{"compound": "In in Si(001) under −3.7% strain exposed to Br at Δμ_Br = −0.68 eV", "method": "LDA", "surface energy [J/m²]": 0.999, "mean surface stress [N/m]": 0.288, "distance to a phase boundary [eV]": 0.35, "segregation energy [eV]": -0.931}